First-principles data

PBEsol gives ordered Ba₀.₇₅Ca₀.₂₅ (No. 65) a lowest zone-center optical phonon frequency (negative if imaginary) of 20.99 cm⁻¹, a λe-ph of 0.353 and an electron MFP at 300 K of 6.465 nm.
HSE06 predicts that B2 IrAl (Pm-3m) (+2.25% biaxial strain in the (110) plane) (remark: without LO-TO splitting) has an ω_max(Γ) of 302 cm⁻¹.
PBEsol gives LaAgCdAs2 (P3m1) a single-crystal elastic constant C13 of 46.77 GPa, a single-crystal elastic constant C33 of 114.3 GPa, a single-crystal elastic constant C44 of 16.00 GPa, a Poisson's ratio (Voigt–Reuss–Hill average) of 0.331, a polycrystalline longitudinal elastic wave velocity vl of 3.917 km s⁻¹ and a vt (polycrystal) of 1.971 km s⁻¹.
r2SCAN predicts that PbCO₂Cl (No. 12) (under biaxial strain of +1% in the (010) plane) has an atomic volume of 17 Å³ per atom.
PBEsol gives Pt3PdSi2 (Cm) a formation energy per atom of -0.7 eV atom⁻¹.
r2SCAN-L predicts that AgS (No. 12) has an atomic volume of 20 Å³ per atom.
r2SCAN gives Pt5GaP (P4/mmm) (-3% uniaxial strain along [110]) an average strain perpendicular to the loading direction of 0.874 %.
r2SCAN gives Ba₂ZrSnO₆ (No. 225) an atomic volume of 14 Å³ per atom.
r2SCAN predicts that YAu2Si2 (I4/mmm) (on the lattice of YFe2Si2) has a DOS near EF (about ±0.2 eV) of 0.202 states/eV per atom.
PBEsol gives V₂PdC (No. 160) (remark: without LO-TO splitting) an ω_max(Γ) of 739 cm⁻¹.
r2SCAN gives YGe₃ (No. 63) (under biaxial strain of +2.4% in the (010) plane, other dimensions fixed) a DOS near EF (about ±0.2 eV) of 0.317 states/eV per atom, a strain energy per atom of 13.69 meV per atom and a ⟨σ∥⟩ (tension positive) of 4.174 GPa.
HSE06 predicts that cadmium silicon diphosphide (No. 122) ([100] axis strained uniaxially by +1%) has a calculated band-gap energy of 2.0 eV. In experiments on unstrained CdSiP2 (chalcopyrite, I-42d), the band gap is 2.2 eV (0 K).
PBEsol gives Cu2ZnTiS4 (I-42m) (remark: doubtful) a mean high-frequency relative permittivity of 11.43 and a zero-frequency electronic refractive index (directional average) of 3.381.
PBEsol gives Ti3InB4 (Pmmm) (on the lattice of Sc3InB4) a λe-ph of 0.296 and an electron MFP at 300 K of 5.970 nm.
r2SCAN predicts that dititanium carbide (No. 227) has a DOS near EF (about ±0.4 eV) of 0.503 states/eV per atom, a Voigt–Reuss–Hill shear modulus of 80.49 GPa, an E_VRH of 204.4 GPa, a single-crystal elastic constant C11 of 203.6 GPa, a single-crystal elastic constant C12 of 120.4 GPa and a single-crystal elastic constant C44 of 125.0 GPa.
r2SCAN gives MgNaAgSnS4 (I-4) (+0.8% uniaxial strain along [001]) an εs of 7.
B1WC gives InAuI₂ (No. 12) (uniaxial ε_[100] = +1%, ε⊥ = 0) a calculated direct gap Eg,dir of 1.906 eV.
PET-MAD-S 1.6+D3(BJ) (machine-learned potential) gives FrNaHgS2 (I-4m2) a bulk modulus B of 27 GPa.
SG4 predicts that Sn4Pb2SiC (I-4) has an atomic volume of 28 Å³ per atom.
HSE06 gives ScRhAu₂ (No. 123) ([110] axis strained uniaxially by +3%) a lowest zone-center optical phonon frequency (negative if imaginary) of 95.71 cm⁻¹.
PBEsol gives Cs₄H₄Se₃S (No. 8) a mean high-frequency relative permittivity of 3.143 and a zero-frequency electronic refractive index (directional average) of 1.773.
HSE06 gives Ba4CaSe5 (R-3m) (+2.25% shear strain between [0001] and [1-100]) a calculated direct gap Eg,dir of 3.013 eV.
SevenNet-0 (machine-learned potential) predicts that Mn₅Ru (No. 65) (remark: doubtful: it relaxed to a cell whose proportions differ from the given one's by over 8%) has a Voigt–Reuss–Hill shear modulus of 66.18 GPa, an E_VRH of 184.6 GPa, a Poisson's ratio (Voigt–Reuss–Hill average) of 0.394, a polycrystalline longitudinal elastic wave velocity vl of 6.392 km s⁻¹, a vt (polycrystal) of 2.670 km s⁻¹ and a Debye temperature from elastic wave velocities of 401.8 K.
PBEsol+SOC gives InGa₂ (No. 227) a DOS near EF (about ±0.2 eV) of 0.435 states/eV per atom.